Compound & Space group & System & Method & Remark & Result \\
\hline
monoclinic HfO2 & - & Ru on the Hf site, charge -3, spin 1/2, about C1 symmetry, nucleus: O with 3 Hf at 2.04 to 2.13 Å, 3.14 Å from the atom with the most spin & DFT-HSE06 & this charge is never the stable one & isotropic part of the ¹⁷O hyperfine tensor -2.41 MHz; anisotropic ¹⁷O hyperfine coupling constant b (A∥ = a + 2b) -0.59 MHz; spin density integrated over the atom's Voronoi cell 0.005 electrons; p-orbital spin population in the atom's PAW sphere 0.001 electrons \\
Si2N2O & #36 & O antisite on the N site, charge -2, spin 1/2, about C1 symmetry, nucleus: O with 2 Si at 1.61 to 1.71 Å, 3.65 Å from the atom with the most spin & PBEsol on HSE06 geometries & this charge is never the stable one & isotropic part of the ¹⁷O hyperfine tensor -50.6 MHz; anisotropic ¹⁷O hyperfine coupling constant b (A∥ = a + 2b) -2.43 MHz; CQ(¹⁷O) -5.64 MHz; spin density integrated over the atom's Voronoi cell 0.023 electrons \\
alpha-quartz SiO2 & - & complex formed by a vacant O site and P on the Si site, charge 0, spin 1/2, about C1 symmetry, nucleus: O with 1 P at 1.60 Å and 1 Si at 1.63 Å, 3.13 Å from the atom with the most spin & PBEsol on HSE06 geometries & - & isotropic part of the ¹⁷O hyperfine tensor 5.69 MHz; anisotropic ¹⁷O hyperfine coupling constant b (A∥ = a + 2b) -3.25 MHz; CQ(¹⁷O) -6.98 MHz; spin density integrated over the atom's Voronoi cell 0.018 electrons \\
α-Al2O3 & #167 & As on the O site, charge 0, spin 1/2, about C2 symmetry, nucleus: O with 4 Al at 1.80 to 2.17 Å, 2.82 Å from the atom with the most spin, mean of 2 alike & r2SCAN on HSE06 geometries & in a test radical the isotropic part was over 25% off the all-electron value & isotropic part of the ¹⁷O hyperfine tensor -8.57 MHz; anisotropic ¹⁷O hyperfine coupling constant b (A∥ = a + 2b) -2.25 MHz \\
cubic In2O3 & - & Cu on the In site, charge +1, spin 3/2, on the In site with 6 O at a mean 2.18 Å, about C1 symmetry, nucleus: O with 1 Cu at 2.02 Å and 2 In at 2.26 to 2.37 Å, 2.02 Å from the atom with the most spin & DD-PBE0 on HSE06 geometries & the ground state is unsure & isotropic part of the ¹⁷O hyperfine tensor -27.1 MHz; anisotropic ¹⁷O hyperfine coupling constant b (A∥ = a + 2b) -35.3 MHz; CQ(¹⁷O) -12.3 MHz; spin density integrated over the atom's Voronoi cell 0.857 electrons \\
ZnGaInO4 & #10 & Sb on the Ga site, Ga and Zn ordered in rows, charge +1, spin 1/2, about Cs symmetry, nucleus: O with 1 Ga at 1.88 Å, 1 Sb at 2.02 Å and 1 Zn at 2.03 Å, 2.02 Å from the atom with the most spin, mean of 2 alike & r2SCAN on HSE06 geometries & this charge is never the stable one; in a test radical the isotropic part was over 25% off the all-electron value & isotropic part of the ¹⁷O hyperfine tensor -171 MHz; anisotropic ¹⁷O hyperfine coupling constant b (A∥ = a + 2b) -20.5 MHz \\
wurtzite ZnO & - & Ag on the Zn site, charge 0, spin 1/2, about C3v symmetry, nucleus: O with 3 Zn at 1.93 to 1.95 Å and 1 Ag at 2.21 Å, 2.21 Å from the atom with the most spin, mean of 3 alike & PBEsol on HSE06 geometries & - & isotropic part of the ¹⁷O hyperfine tensor -5.04 MHz; anisotropic ¹⁷O hyperfine coupling constant b (A∥ = a + 2b) -9.68 MHz; CQ(¹⁷O) 1.10 MHz; spin density integrated over the atom's Voronoi cell 0.071 electrons \\
alpha-quartz GeO2 & #152 & vacant Ge site, charge -1, spin 1/2, about C1 symmetry, nucleus: O with 2 Ge at 1.73 to 1.91 Å, part of the defect, 3.87 Å from the atom with the most spin & DFT-HSE06 & this charge is never the stable one & isotropic part of the ¹⁷O hyperfine tensor 0.01 MHz; anisotropic ¹⁷O hyperfine coupling constant b (A∥ = a + 2b) -0.16 MHz; CQ(¹⁷O) -6.33 MHz; asymmetry parameter of the electric-field-gradient (EFG) tensor 0.77; spin density integrated over the atom's Voronoi cell 0.000 electrons \\
rutile TiO2 & P42/mnm & Al on Ti's site, charge 0, spin 1/2, about C1 symmetry, nucleus: O with 2 Ti at 1.89 to 1.98 Å and 1 Al at 1.94 Å, 2.69 Å from the atom with the most spin & PBEsol on HSE06 geometries & - & isotropic part of the ¹⁷O hyperfine tensor -3.26 MHz; anisotropic ¹⁷O hyperfine coupling constant b (A∥ = a + 2b) -5.96 MHz; CQ(¹⁷O) -1.53 MHz; spin density integrated over the atom's Voronoi cell 0.037 electrons \\